Relaxed structures from a DFT study of interstitial O near the interface of amorphous ZrO2 on amorphous Al2O3

They can include metastable forms and reference structures, such as a clean host or a free molecule. Learned potentials proposed many of the starting structures, and made any amorphous part.

A periodic cell (Al52O159Zr40, charge -1, net moment 1 μB), relaxed in r2SCAN:
251
Lattice="11 0 0 0 11 0 0 0 23.5601" pbc="T T T"
Al 1.226 1.506 0.034
O 6.485 2.522 -0.002
Al 3.281 6.967 0.027
Zr 0.029 6.609 0.1
O 0.659 4.5 0.153
Zr 4.508 1.993 0.525
O 9.526 3.18 0.577
O 3.571 5.262 0.608
Zr 1.503 9.488 0.637
Zr 4.978 9.402 0.674
O 2.405 0.332 0.796
Zr 8.152 1.8 0.836
O 4.85 7.365 0.913
Zr 8.371 9.049 1.036
O 10.403 8.48 1.074
O 1.801 7.469 1.193
O 8.772 0.005 1.474
O 7.319 5.298 1.512
O 0.728 1.972 1.707
O 6.557 9.751 1.773
O 5.002 3.544 1.908
Zr 5.15 5.627 2.001
O 3.482 9.467 1.993
Zr 0.043 3.748 2.144
O 10.108 6.058 2.117
O 4.484 1.009 2.254
O 7.079 1.633 2.675
O 1.129 9.602 2.716
Zr 2.53 0.399 3.017
O 1.603 4.432 3.087
Zr 10.622 8.012 3.119
O 8.625 8.935 3.137
Zr 8.307 5.447 3.28
O 3.773 6.492 3.292
O 6.591 6.706 3.493
Zr 2.805 8.262 3.539
Zr 7.497 10.777 3.511
Zr 5.272 2.464 3.625
O 9.496 3.702 3.55
O 1.21 7.066 4.035
O 9.148 0.798 4.213
O 3.4 1.836 4.238
O 6.994 3.98 4.168
O 4.506 4.27 4.435
O 6.031 9.615 4.446
O 1.079 0.855 4.482
O 9.363 6.968 4.461
O 3.242 10.04 4.497
Zr 2.614 5.193 4.567
Zr 7.417 7.973 4.909
Zr 8.422 2.575 4.987
O 10.882 8.996 5.04
O 6.524 1.518 5.201
Zr 10.508 10.913 5.512
O 3.473 7.912 5.646
O 8.416 9.784 5.605
O 1.9 3.554 5.696
O 7.526 6.068 5.807
Zr 5.902 4.828 5.912
Zr 2.357 1.546 6.017
Zr 10.861 7.195 6.131
Zr 4.691 9.628 6.121
O 1.576 6.004 6.233
O 10.07 2.059 6.285
O 10.186 5.208 6.33
O 4.158 0.627 6.447
O 4.16 5.96 6.472
O 7.685 3.53 6.679
O 6.452 8.42 6.662
O 1.321 10.962 6.82
O 4.858 3.394 7.098
Zr 0.765 4.225 7.243
Zr 5.825 1.565 7.409
O 1.071 8.183 7.497
Zr 8.488 5.293 7.58
Zr 7.797 9.791 7.555
O 9.945 10.523 7.566
O 7.82 0.892 7.68
Zr 2.86 7.082 7.682
O 9.371 7.365 7.685
O 5.818 10.483 7.877
O 1.581 2.408 7.953
O 6.431 5.4 7.976
O 3.705 8.948 8.012
Zr 9.595 1.678 8.259
O 10.008 3.799 8.463
Zr 0.769 9.975 8.484
O 1.516 5.579 8.584
Zr 5.076 4.354 8.978
O 4.092 1.192 9.071
O 6.226 2.603 9.165
O 4.092 6.194 9.411
O 0.017 0.805 9.543
O 8.38 9.33 9.479
O 8.595 5.65 9.608
Zr 4.324 10.177 9.575
Zr 2.235 1.88 9.847
O 3.212 3.756 9.774
Zr 9.488 7.517 9.919
O 2.219 10.565 9.85
O 8.942 2.212 10.135
O 0.071 8.795 10.071
O 5.767 8.598 10.164
O 2.296 7.504 10.344
Zr 2.103 5.411 10.51
Zr 9.598 4.097 10.63
O 5.882 0.057 10.705
O 0.847 3.731 10.665
Zr 5.537 2.002 11.011
O 5.567 4.157 11.032
O 10.687 6.108 11.097
Zr 4.464 7.369 11.098
Zr 7.292 9.666 11.193
Zr 10.176 0.894 11.48
O 3.655 1.73 11.538
O 3.683 9.229 11.489
O 8.48 7.904 11.612
Zr 1.56 9.013 11.622
O 1.256 1.464 11.806
O 8.235 0.358 11.942
O 8.223 4.499 12.134
O 3.259 5.962 12.209
O 6.176 6.637 12.2
O 10.155 2.783 12.284
Al 6.505 4.901 12.254
O 10.916 10.131 12.316
Al 0.864 3.211 12.4
O 6.417 2.113 12.868
Al 10.779 6.316 12.881
Al 2.7 1.242 12.962
Al 7.563 7.392 13.128
O 1.137 7.495 13.055
O 0.684 4.821 13.223
O 6.962 9.135 13.175
O 2.075 10.477 13.42
Al 8.07 1.371 13.493
O 2.172 2.902 13.6
O 9.105 6.335 13.681
Al 2.755 6.592 13.828
O 4.194 0.644 13.861
O 9.791 0.775 13.858
O 6.593 4.656 14.011
Al 8.38 4.571 14.11
O 3.558 8.198 14.144
Al 0.276 10.681 14.077
Al 5.584 1.555 14.357
Al 3.55 10.011 14.443
O 8.594 2.838 14.452
O 6.994 0.499 14.694
O 4.369 5.896 14.685
Al 6.843 9.734 14.84
Al 1.498 4.055 14.88
O 6.776 7.316 14.904
O 0.803 1.163 15.136
Al 10.161 2.104 15.116
Al 4.92 7.558 15.203
Al 5.393 4.636 15.286
O 1.942 5.794 15.262
O 10.775 9.607 15.382
O 5.177 2.851 15.501
O 10.787 3.804 15.47
O 5.186 9.499 15.452
O 8.198 9.179 15.83
O 8.385 5.193 15.953
O 2.997 10.7 15.978
Al 8.174 7.301 16.101
O 2.342 3.135 16.206
Al 2.159 1.26 16.258
O 9.956 7.046 16.368
O 9.53 1.175 16.504
Al 10.178 5.139 16.599
Al 9.294 10.377 16.575
Al 0.041 8.414 16.654
O 4.361 7.43 16.875
O 5.835 4.863 17.04
Al 2.174 6.16 17.011
Al 4.365 10.227 17.171
O 5.205 0.728 17.297
Al 5.428 2.388 17.261
O 1.596 7.844 17.312
O 7.176 2.765 17.486
Al 7.621 4.544 17.468
O 0.659 5.389 17.523
O 7.359 7.202 17.703
Al 8.413 1.569 17.784
O 10.361 9.652 17.806
O 8.017 10.866 17.919
O 2.445 1.47 17.962
Al 2.493 3.317 17.991
Al 5.626 7.635 18.042
O 9.509 4.256 18.061
O 3.162 5.145 18.081
O 5.594 9.36 18.305
O 2.983 9.987 18.392
O 4.357 3.115 18.554
Al 4.888 4.934 18.622
Al 2.124 8.572 18.846
Al 7.008 10.065 19.102
O 1.116 3.449 19.169
Al 0.06 4.944 19.202
O 7.536 5.022 19.191
O 9.028 2.025 19.336
Al 2.698 0.414 19.448
O 5.335 6.531 19.356
Al 10.714 10.301 19.418
O 9.719 6.665 19.49
Al 7.973 6.853 19.466
O 0.883 0.532 19.785
Al 8.714 3.779 19.792
O 0.658 8.87 19.81
O 7.696 8.685 19.946
O 1.105 6.138 20.077
O 3.05 7.819 20.1
O 6.732 0.315 20.404
Al 0.998 2.216 20.445
O 5.279 4.35 20.433
O 2.749 1.888 20.492
Al 10.934 7.403 20.475
Al 3.943 3.136 20.591
O 9.501 10.794 20.552
O 10.164 4.189 20.733
O 3.848 10.505 20.724
Al 8.271 1.245 20.778
Al 2.65 6.203 20.946
O 7.735 2.995 21.087
Al 5.68 5.956 21.155
O 7.305 6.703 21.19
O 2.896 4.41 21.33
Al 3.994 8.733 21.327
Al 5.267 0.261 21.475
O 5.015 2.132 21.612
Al 7.357 8.418 21.764
O 4.252 6.78 21.852
O 5.678 9.114 21.936
Al 6.306 3.364 21.957
O 0.397 2.38 22.138
O 10.737 7.819 22.144
Al 9.75 10.704 22.296
O 8.715 1.121 22.514
Al 10.265 3.851 22.568
O 6.274 4.993 22.642
O 1.889 6.293 22.58
O 8.503 9.529 22.603
O 3.131 8.811 22.945
O 9.37 5.458 22.954
Al 2.401 4.449 23.099
O 0.301 10.846 23.104
O 5.12 0.197 23.244
Al 7.679 5.819 23.362
O 2.713 2.704 23.455
O 7.451 7.568 23.544

A periodic cell (Al52O159Zr40), relaxed in r2SCAN:
251
Lattice="11 0 0 0 11 0 0 0 23.5601" pbc="T T T"
Al 1.127 1.54 0.027
O 6.431 2.471 0.047
O 7.332 7.655 0.021
O 0.615 4.544 0.096
Zr 0.033 6.663 0.059
O 9.327 3.368 0.459
O 3.591 5.235 0.524
Zr 4.429 1.963 0.579
Zr 5.102 9.342 0.574
Zr 1.553 9.549 0.623
Zr 8.165 1.838 0.832
O 2.278 0.44 0.994
O 4.769 7.364 0.96
Zr 8.426 9.075 1.043
O 10.464 8.508 1.073
O 1.907 7.476 1.234
O 8.78 0.017 1.479
O 0.306 2.035 1.508
O 7.336 5.346 1.474
O 6.587 9.791 1.754
Zr 5.204 5.567 1.868
O 3.547 9.515 1.883
O 4.943 3.533 1.954
Zr 10.933 3.819 2.066
O 10.115 6.086 2.097
O 4.558 0.978 2.297
O 7.154 1.687 2.74
O 1.206 9.52 2.71
O 1.58 4.322 3.011
Zr 2.692 0.19 3.131
Zr 10.679 8.01 3.129
O 8.677 8.943 3.135
Zr 2.901 8.048 3.222
Zr 8.29 5.49 3.278
O 3.833 6.264 3.26
O 9.447 3.725 3.529
O 6.636 6.761 3.47
Zr 7.527 10.782 3.483
Zr 5.279 2.45 3.674
O 1.302 7.002 3.994
O 9.169 0.776 4.233
O 6.95 4.013 4.159
O 3.455 1.716 4.299
O 1.161 0.72 4.485
Zr 2.546 5.075 4.499
O 9.41 6.959 4.462
O 6.107 9.637 4.47
O 3.327 9.654 4.477
O 4.44 4.167 4.625
Zr 7.474 7.984 4.915
Zr 8.422 2.568 4.953
O 10.932 8.955 5.045
O 6.5 1.562 5.247
Zr 10.52 10.874 5.524
O 1.821 3.484 5.65
O 8.488 9.75 5.636
O 7.548 6.069 5.788
O 3.775 7.532 5.758
Zr 5.946 4.786 5.92
Zr 2.356 1.508 6.051
Zr 10.912 7.166 6.139
Zr 4.739 9.531 6.149
O 10.074 2.045 6.276
O 10.22 5.2 6.316
O 1.669 5.961 6.263
O 4.146 0.521 6.435
O 4.324 6.351 6.464
O 7.711 3.554 6.642
O 6.497 8.409 6.674
O 1.316 10.94 6.848
O 4.839 3.402 7.154
Zr 0.766 4.191 7.243
Zr 5.777 1.522 7.427
O 1.077 8.181 7.514
Zr 8.511 5.301 7.568
Zr 7.817 9.799 7.569
O 9.942 10.534 7.586
O 7.8 0.897 7.675
O 9.414 7.335 7.683
Zr 2.797 7.084 7.847
O 5.825 10.45 7.896
O 1.599 2.4 7.956
O 6.425 5.372 7.957
O 3.702 8.933 8.01
Zr 9.579 1.679 8.25
O 10.003 3.796 8.453
Zr 0.746 9.983 8.52
O 1.466 5.545 8.62
O 4.061 1.153 9.025
Zr 5.116 4.308 9.024
O 6.224 2.544 9.197
O 4.113 6.138 9.417
O 0.02 0.815 9.545
O 8.391 9.316 9.482
O 8.58 5.64 9.603
Zr 4.316 10.161 9.582
O 3.219 3.739 9.795
Zr 2.237 1.868 9.857
Zr 9.485 7.495 9.928
O 2.208 10.545 9.876
O 8.943 2.211 10.135
O 0.07 8.774 10.084
O 2.319 7.492 10.221
O 5.778 8.584 10.157
Zr 2.11 5.379 10.529
Zr 9.596 4.093 10.634
O 5.865 0.031 10.715
O 0.846 3.717 10.665
Zr 5.57 1.972 11.067
O 5.574 4.125 11.071
O 10.676 6.096 11.1
Zr 4.495 7.346 11.086
Zr 7.298 9.66 11.197
Zr 10.174 0.9 11.486
O 3.67 1.696 11.524
O 3.677 9.182 11.486
O 8.48 7.897 11.617
Zr 1.558 9.002 11.617
O 1.263 1.465 11.81
O 8.226 0.364 11.943
O 8.23 4.492 12.142
O 3.249 5.999 12.201
O 6.184 6.626 12.2
O 10.158 2.784 12.289
Al 6.516 4.891 12.275
O 10.931 10.137 12.307
Al 0.868 3.203 12.405
O 6.429 2.114 12.908
Al 10.776 6.31 12.881
Al 2.712 1.241 12.962
O 1.135 7.493 13.028
Al 7.566 7.389 13.137
O 0.701 4.823 13.211
O 6.963 9.134 13.175
O 2.083 10.48 13.416
Al 8.075 1.364 13.514
O 2.187 2.906 13.597
O 9.108 6.331 13.684
Al 2.759 6.606 13.835
O 4.21 0.644 13.856
O 9.795 0.775 13.857
O 6.6 4.661 14.028
Al 8.386 4.57 14.129
Al 0.285 10.689 14.076
O 3.547 8.208 14.164
Al 5.589 1.549 14.396
Al 3.552 10.019 14.449
O 8.597 2.836 14.463
O 7.002 0.491 14.714
O 4.37 5.904 14.678
Al 6.841 9.725 14.845
Al 1.5 4.069 14.875
O 6.773 7.33 14.908
O 0.803 1.178 15.133
Al 10.164 2.111 15.123
Al 4.914 7.565 15.213
Al 5.39 4.646 15.294
O 1.939 5.808 15.259
O 10.775 9.614 15.371
O 5.172 2.862 15.514
O 10.784 3.82 15.462
O 5.183 9.507 15.461
O 8.196 9.184 15.84
O 8.378 5.205 15.957
O 3.005 10.735 15.972
Al 8.172 7.31 16.11
O 2.339 3.162 16.208
Al 2.159 1.288 16.254
O 9.953 7.054 16.363
O 9.527 1.19 16.516
Al 10.173 5.154 16.596
Al 0.034 8.426 16.643
Al 9.279 10.393 16.578
O 4.361 7.426 16.886
Al 2.168 6.174 17.01
O 5.826 4.876 17.051
Al 4.366 10.257 17.169
O 5.209 0.754 17.304
Al 5.423 2.417 17.278
O 1.593 7.859 17.295
O 7.172 2.789 17.5
Al 7.616 4.569 17.478
O 0.654 5.401 17.522
O 7.355 7.21 17.708
Al 8.406 1.587 17.795
O 10.349 9.662 17.794
O 8.009 10.884 17.935
O 2.437 1.499 17.958
Al 2.474 3.345 17.996
Al 5.626 7.657 18.047
O 9.492 4.287 18.067
O 3.153 5.172 18.101
O 5.583 9.382 18.303
O 2.976 10.011 18.376
O 4.346 3.139 18.57
Al 4.884 4.962 18.633
Al 2.125 8.591 18.821
Al 6.986 10.092 19.113
O 1.091 3.469 19.173
Al 0.035 4.966 19.198
O 7.517 5.043 19.209
Al 2.681 0.436 19.432
O 8.997 2.051 19.358
O 5.358 6.561 19.374
Al 10.707 10.321 19.396
O 9.695 6.725 19.497
Al 7.951 6.868 19.48
O 0.869 0.555 19.769
Al 8.679 3.796 19.807
O 0.667 8.9 19.784
O 7.639 8.689 19.959
O 1.081 6.162 20.072
O 3.048 7.826 20.074
O 6.711 0.333 20.435
Al 0.988 2.229 20.439
O 5.263 4.379 20.444
O 2.74 1.902 20.492
Al 10.932 7.448 20.462
O 9.485 10.801 20.532
Al 3.933 3.16 20.577
O 10.117 4.261 20.721
O 3.839 10.523 20.698
Al 8.259 1.258 20.802
Al 2.63 6.216 20.923
O 7.724 3.015 21.14
Al 5.668 5.969 21.165
O 2.867 4.424 21.311
O 7.312 6.706 21.256
Al 3.97 8.762 21.297
Al 5.213 0.327 21.469
O 4.992 2.168 21.625
O 4.243 6.803 21.847
Al 7.348 8.449 21.765
O 5.662 9.119 21.944
Al 6.29 3.366 22.022
O 0.337 2.42 22.102
O 10.797 7.913 22.129
Al 9.781 10.695 22.266
O 8.723 1.096 22.533
Al 10.218 3.925 22.521
O 1.878 6.323 22.566
O 8.552 9.5 22.595
O 6.242 5.009 22.689
O 9.379 5.624 22.907
O 3.12 8.833 22.916
O 0.355 10.857 23.038
Al 2.365 4.438 23.069
O 4.975 0.193 23.232
Al 7.669 5.909 23.305
O 2.637 2.694 23.474
Al 3.281 6.962 23.54

A periodic cell (Al52O159Zr40, charge -2), relaxed in r2SCAN:
251
Lattice="11 0 0 0 11 0 0 0 23.5601" pbc="T T T"
Al 1.226 1.495 0.027
O 0.632 4.502 0.136
Zr 0 6.614 0.091
Al 3.264 6.969 0.058
Zr 4.504 1.98 0.523
O 9.501 3.178 0.57
O 3.538 5.27 0.649
Zr 1.48 9.483 0.69
O 2.419 0.333 0.803
Zr 8.141 1.78 0.835
Zr 4.921 9.408 0.752
O 4.84 7.368 0.945
Zr 8.332 9.044 1.044
O 10.372 8.487 1.069
O 1.723 7.467 1.157
O 8.772 10.99 1.441
O 7.279 5.314 1.573
O 0.696 1.973 1.681
O 6.537 9.753 1.805
O 4.995 3.536 1.9
Zr 10.989 3.739 2.113
Zr 5.089 5.636 2.106
O 10.072 6.056 2.12
O 3.438 9.439 2.063
O 4.504 1.006 2.264
O 7.081 1.633 2.659
O 1.095 9.617 2.749
Zr 2.55 0.444 3.026
O 1.575 4.43 3.02
Zr 10.599 8.008 3.11
O 8.608 8.927 3.139
Zr 8.284 5.444 3.344
O 3.681 6.599 3.28
O 9.477 3.702 3.549
Zr 5.296 2.5 3.619
O 6.533 6.689 3.559
Zr 7.472 10.784 3.552
Zr 2.758 8.347 3.727
O 1.17 7.045 4.063
O 9.183 0.768 4.163
O 3.428 1.929 4.23
O 6.964 3.924 4.18
O 4.522 4.454 4.314
O 1.095 0.909 4.475
Zr 2.551 5.199 4.488
O 9.369 6.982 4.465
O 6.027 9.58 4.471
O 3.262 10.198 4.494
Zr 7.428 7.971 4.931
Zr 8.435 2.531 4.971
O 10.913 9.001 5.037
O 6.599 1.405 5.146
Zr 10.54 10.927 5.497
O 8.421 9.79 5.601
O 1.914 3.57 5.672
O 7.604 5.992 5.743
O 3.501 7.978 5.676
Zr 5.897 4.866 5.905
Zr 2.397 1.558 6.012
Zr 10.918 7.205 6.128
Zr 4.671 9.616 6.129
O 1.661 6.017 6.224
O 10.082 2 6.257
O 10.282 5.209 6.312
O 4.178 0.629 6.472
O 7.789 3.481 6.668
O 6.491 8.36 6.684
O 1.354 10.966 6.801
O 4.972 3.288 6.905
O 4.222 5.671 6.904
Zr 0.853 4.255 7.261
Zr 5.875 1.531 7.399
Zr 8.568 5.255 7.55
O 1.101 8.186 7.489
Zr 2.961 7.066 7.631
Zr 7.821 9.764 7.557
O 9.981 10.509 7.56
O 7.85 0.863 7.707
O 9.395 7.363 7.666
O 1.63 2.407 7.929
O 5.845 10.445 7.881
O 6.553 5.355 7.959
O 3.73 8.948 8.055
Zr 9.621 1.676 8.236
O 10.082 3.791 8.445
Zr 0.807 9.961 8.46
O 1.534 5.64 8.601
Zr 5.01 4.439 8.801
O 4.12 1.198 9.107
O 6.186 2.672 9.079
O 0.047 0.826 9.53
O 4.102 6.23 9.511
O 8.395 9.324 9.483
O 8.656 5.644 9.582
Zr 4.351 10.179 9.597
O 3.233 3.749 9.706
Zr 2.236 1.871 9.846
O 2.234 10.577 9.85
Zr 9.513 7.517 9.915
O 8.953 2.227 10.107
O 0.09 8.805 10.066
O 5.766 8.611 10.212
Zr 2.154 5.412 10.508
O 2.297 7.506 10.471
Zr 9.619 4.103 10.616
O 5.919 0.107 10.691
O 0.89 3.735 10.674
Zr 5.491 2.076 10.909
O 5.576 4.204 10.945
O 10.697 6.112 11.113
Zr 4.457 7.394 11.18
Zr 7.299 9.683 11.185
Zr 10.187 0.893 11.459
O 3.63 1.785 11.54
O 3.691 9.282 11.517
O 8.486 7.902 11.604
Zr 1.564 9.032 11.639
O 1.249 1.456 11.813
O 8.257 0.365 11.929
O 8.228 4.512 12.114
Al 6.5 4.897 12.206
O 6.178 6.64 12.216
O 10.157 2.783 12.264
O 3.26 5.923 12.25
O 10.9 10.132 12.324
Al 0.863 3.214 12.404
O 6.406 2.134 12.8
Al 10.785 6.319 12.89
Al 2.694 1.247 12.957
Al 7.57 7.395 13.119
O 1.132 7.499 13.1
O 0.663 4.811 13.248
O 6.972 9.14 13.17
O 2.063 10.484 13.433
Al 8.065 1.396 13.451
O 2.157 2.894 13.614
O 9.102 6.339 13.682
O 4.187 0.648 13.845
Al 2.74 6.591 13.844
O 9.784 0.788 13.855
O 6.578 4.654 13.978
Al 8.365 4.582 14.084
O 3.572 8.198 14.121
Al 0.26 10.688 14.079
Al 5.58 1.583 14.287
O 8.588 2.853 14.43
Al 3.554 10.017 14.434
O 6.982 0.525 14.652
O 4.36 5.904 14.706
Al 6.841 9.764 14.823
Al 1.483 4.048 14.889
O 6.773 7.311 14.9
Al 10.145 2.105 15.113
O 0.787 1.157 15.153
Al 4.925 7.563 15.199
Al 5.393 4.637 15.268
O 1.932 5.785 15.274
O 5.189 9.51 15.438
O 10.76 9.61 15.386
O 5.176 2.848 15.474
O 10.778 3.793 15.487
O 8.182 9.191 15.825
O 8.371 5.191 15.945
O 2.998 10.695 15.975
Al 8.16 7.307 16.097
O 2.336 3.126 16.212
Al 2.152 1.252 16.261
O 9.941 7.049 16.369
O 9.509 1.176 16.497
Al 10.158 5.134 16.597
Al 9.287 10.378 16.574
Al 0.031 8.415 16.656
O 4.354 7.464 16.871
O 5.824 4.861 17.028
Al 2.15 6.15 17.019
Al 5.417 2.379 17.237
Al 4.364 10.217 17.17
O 5.197 0.72 17.306
O 1.584 7.839 17.318
O 7.162 2.76 17.475
Al 7.606 4.538 17.458
O 0.635 5.388 17.527
O 7.346 7.203 17.701
Al 8.399 1.567 17.782
O 10.352 9.654 17.808
O 8.009 10.864 17.918
O 2.439 1.458 17.965
Al 2.491 3.304 17.996
Al 5.613 7.632 18.047
O 9.49 4.243 18.053
O 3.147 5.14 18.079
O 5.593 9.357 18.314
O 2.981 9.979 18.395
O 4.353 3.11 18.535
Al 4.876 4.921 18.615
Al 2.122 8.566 18.853
Al 7.009 10.06 19.105
O 1.103 3.442 19.166
Al 0.046 4.939 19.203
O 7.52 5.017 19.179
O 9.022 2.018 19.331
O 5.303 6.518 19.346
Al 10.707 10.294 19.425
Al 2.699 0.405 19.456
O 9.716 6.644 19.47
Al 7.97 6.853 19.456
O 0.883 0.521 19.787
Al 8.697 3.774 19.784
O 0.647 8.858 19.806
O 7.726 8.691 19.937
O 1.102 6.127 20.077
O 3.036 7.82 20.119
O 6.731 0.309 20.404
Al 0.989 2.208 20.442
O 5.267 4.338 20.433
O 2.741 1.889 20.487
Al 10.922 7.389 20.463
Al 3.937 3.128 20.616
O 9.504 10.792 20.563
O 10.146 4.187 20.728
O 3.827 10.502 20.74
Al 8.269 1.236 20.776
Al 2.644 6.2 20.958
O 7.723 2.984 21.077
Al 5.672 5.947 21.156
O 7.275 6.715 21.15
O 2.893 4.407 21.346
Al 3.985 8.726 21.352
Al 5.277 0.208 21.494
O 5.008 2.112 21.624
Al 7.35 8.411 21.759
O 4.25 6.779 21.864
O 5.678 9.136 21.901
Al 6.302 3.352 21.959
O 0.386 2.374 22.133
O 10.689 7.796 22.123
Al 9.74 10.696 22.314
O 8.713 1.122 22.508
Al 10.242 3.85 22.561
O 6.282 4.983 22.633
O 1.881 6.293 22.582
O 8.483 9.528 22.606
O 9.329 5.44 22.962
O 3.132 8.809 22.98
Al 2.388 4.455 23.117
O 0.302 10.836 23.111
O 5.122 0.177 23.265
Al 7.652 5.796 23.429
O 2.707 2.706 23.46
O 7.441 7.552 23.53
O 6.48 2.513 23.558
